Simulation summary

Hf2Zr3S10 (C2/m), sheet, 2 layers | r2SCAN+D3(BJ) (remark: doubtful: differences from other cells or methods may come from unequal k-meshes, smearings or other settings) | average electron effective mass: 0.54 m_0
BaCaZrTiO6 (F-43m) | mBJ | average electron effective mass: 0.78 m_0
SnSiGe2O8 (P-1) | LDA | average electron effective mass: 0.17 m_0
chromium(III) oxide chloride (Pmmn), ultrathin sheet, 1 monolayer | PBE | average electron effective mass: 1.03 m_0
LaBiScAlO6 (R3) | LDA | average electron effective mass: 0.48 m_0
Rb2Au2I5Cl (Cm) | PBEsol | average electron effective mass: 0.14 m_0
Zn2Sn2GeO8 (C2/m) | PBEsol | average electron effective mass: 0.28 m_0
HfZr2N4 (Imma) | revPBE | average electron effective mass: 0.27 m_0
magnesium metasilicate (C2/m) | RPBE | average electron effective mass: 0.43 m_0
CsKPbO3 (P21/m) | LDA | average electron effective mass: 0.43 m_0
MgZn2Cd2O5 (Cm) | PBE+D3(BJ) | average electron effective mass: 0.13 m_0
W2SSe3 (P2/m), ultrathin sheet, 2 monolayers | GLLB-SC (remark: doubtful) | average electron effective mass: 0.56 m_0
SnCSi22 (Amm2) | PBEsol (remark: doubtful: the gap is so narrow that the bands may be inverted) | average electron effective mass: 0.27 m_0
indium(II) sulfide (P6_3/mmc), ultrathin sheet, 1 monolayer | r2SCAN+rVV10 | average electron effective mass: 0.25 m_0
Al4As2PSb (Cm) | WC (remark: doubtful) | average electron effective mass: 0.32 m_0
Ga2AlP2As (P3m1) | r2SCAN | average electron effective mass: 0.37 m_0
Mg3ZnGe2Si2N8 (P1) | PBEsol | average electron effective mass: 0.29 m_0
Ga2Al2GeO8 (C2/m) | PBE | average electron effective mass: 0.34 m_0
Sr2ZrSnO6 (I4/m) | LDA | average electron effective mass: 0.50 m_0
YSc2In2N5 (C2/m) | PBEsol | average electron effective mass: 0.48 m_0
bismuth(III) telluride (R-3m), ultrathin sheet, 3 monolayers | LDA | average electron effective mass: 0.07 m_0
epsilon-indium(II) selenide | PBE+D3(BJ) (remark: doubtful: the gap is so narrow that the bands may be inverted) | average electron effective mass: 0.06 m_0; vs observed: InSe (phase not stated): electron mass 0.143 m_e
Sc2GaAlO6 (R3) | PBEsol | average electron effective mass: 0.70 m_0
CsRbSr2Cl6 (Amm2) | mBJ | average electron effective mass: 1.03 m_0